Calculated properties

4-layer stack of BN in Ab Bc Ca Ab stacking, site order: bottom to top, uppercase = anion by LDA (remark: not checked against measurements) → vdW gap d_vdW between layers 1 and 2 from the bottom (atomic plane to atomic plane) 3.228 Å, vdW gap d_vdW between layers 2 and 3 from the bottom (atomic plane to atomic plane) 3.234 Å, vdW gap d_vdW between layers 3 and 4 from the bottom (atomic plane to atomic plane) 3.228 Å
stack of MoSe2, MoSe2 and WSe2 (bottom to top) in AbA BcB CbC stacking, stacking order: bottom → top, anions: uppercase, in-plane lattices: strained to match by optB86b-vdW (remark: not checked against measurements) → vdW gap d_vdW between layers 1 and 2 from the bottom (atomic plane to atomic plane) 3.167 Å, vdW gap d_vdW between layers 2 and 3 from the bottom (atomic plane to atomic plane) 3.180 Å
5-layer stack of MoS2 in AbA BcB CaC AbA BaB stacking, site order: bottom to top, uppercase = anion by LDA (remark: not checked against measurements) → vdW gap d_vdW between layers 1 and 2 from the bottom (atomic plane to atomic plane) 2.893 Å, vdW gap d_vdW between layers 2 and 3 from the bottom (atomic plane to atomic plane) 2.896 Å, vdW gap d_vdW between layers 3 and 4 from the bottom (atomic plane to atomic plane) 2.896 Å, vdW gap d_vdW between layers 4 and 5 from the bottom (atomic plane to atomic plane) 2.925 Å